{"formula": "Y3Rh2Si3", "sg": "Cmcm", "case": "interstitial He", "xc": "r2SCAN", "change in the cell's net magnetic moment due to a single helium interstitial [Bohr magnetons]": 0.00}
{"formula": "AgGeAsSe", "sg": "R3m", "xc": "r2SCAN", "theoretical density [g/cm³]": 5.61, "decomposition energy (negative if stable) [meV per atom]": 78, "cohesive energy [eV/atom]": 3.12, "N(E_F) [per eV per atom]": 0.11}
{"formula": "Ho2Pd2In", "sg": "P4/mbm", "xc": "r2SCAN", "remark": "4f moments left out", "net spin moment [μB per atom]": 0.00}
{"formula": "rhombohedral lanthanum orthoferrite", "sg": "R3̄c", "xc": "r²SCAN+U", "calculated band gap [eV]": 2.76}